## Ba3PdPt2Mn3Ga3 (space group #8)
SevenNet-l3i5 (machine-learned potential) results
highest zone-center phonon frequency of the computed cell: 229.4 1/cm
E_mix (ref. BaPdMnGa and BaPtMnGa, both R3m): -2.077 meV/atom

## CsIBr (space group Cm)
CAM-B3LYP results
highest zone-center phonon frequency of the computed cell: 202.3 1/cm
E_mix (ref. CsBr2 and CsI2, both C2/m): -18.16 meV/atom

## Ag4Hg2SiGeSe4Te4 (space group #5)
PET-OMAD-S (machine-learned potential) results
highest zone-center phonon frequency of the computed cell: 368.6 1/cm
E_mix (ref. Ag2HgGeSe2Te2 and Ag2HgSiSe2Te2, both C2): 0.442 meV/atom

## Al9Ni4Pt2 (space group R3)
EAM (force field) results
highest zone-center phonon frequency of the computed cell: 353.6 1/cm
E_mix (ref. Al3Ni2 and Al3Pt2, both P-3m1): -2.202 meV/atom

## Li2TlICl2 (space group #121)
MACE-MPA-0 (machine-learned potential) results
highest zone-center phonon frequency of the computed cell: 351.4 1/cm
E_mix (ref. Li2TlI3 and Li2TlCl3, both P-4m2): -2.989 meV/atom

## Sb4SiSe7S (space group #160)
MACE-MPA-0 (machine-learned potential) results
highest zone-center phonon frequency of the computed cell: 378.6 1/cm
E_mix (ref. Sb4SiSe8 and Sb4SiS8, both F-43m): -4.860 meV/atom

## TiTa2Nb3Ge3 (space group #146)
r²SCAN results
highest zone-center phonon frequency of the computed cell: 281.3 1/cm

## Zr2Ti2SiGe3Te4 (space group #42)
PBEsol results
highest zone-center phonon frequency of the computed cell: 303.0 1/cm

## ZrSnGe2Si4O16 (space group Cm)
rigid-ion Morse (force field) results
highest zone-center phonon frequency of the computed cell: 979.9 1/cm
E_mix (ref. SnGeSi2O8 and ZrGeSi2O8, both Pm): -4.494 meV/atom

## CsK2I2Br (space group Cmmm)
PET-OMat-S (machine-learned potential) results
highest zone-center phonon frequency of the computed cell: 110.9 1/cm
E_mix (ref. CsK2Br3 and CsK2I3, both I4/mmm): 16.31 meV/atom

## Hf12Ir3Pt (space group Fm-3)
PET-MAD-S 1.6 (machine-learned potential) results
highest zone-center phonon frequency of the computed cell: 209.9 1/cm
E_mix (ref. Hf3Pt and Hf3Ir, both Pm-3n): -2.915 meV/atom

## CaMgRu2O6 (space group #149)
r²SCAN results
remark: not the ground state; doubtful
highest zone-center phonon frequency of the computed cell: 684.6 1/cm
E_mix (ref. CaRuO3 and MgRuO3, both P6322): -1.121 meV/atom